{"compound": "clean Ru(0001) vs. methylated amorphous SiO2 as a proxy for SiOCH, with Si-CH3 and OH densities of 2.8 and 1.4 nm⁻²", "system": "initial uptake of bis(ethylcyclopentadienyl)ruthenium after the inhibitor hexamethyldisilazane (100 Pa; a layer with a one-molecule gap in each cell wherever it stays, which leaves SiOCH with none), at 10 Pa precursor", "method": "transition-state theory on rev-vdW-DF2//r²SCAN+rVV10 (no better than guessing on published processes)", "remark": "this method missed its lab check on sticking probabilities; first steps on ideal surfaces, not a film's selectivity; one patch of a glass that a learned potential made; the slab may have a lower form; this approach missed its lab check on selectivity; uptake on Ru(0001) may be too high; uptake on SiOCH may be too high", "lg of the substrate-to-substrate uptake rate ratio, Ru(0001) divided by SiOCH, T = 250 °C": 17.8, "lg of the substrate-to-substrate uptake rate ratio, Ru(0001) divided by SiOCH, T = 350 °C": 15.0}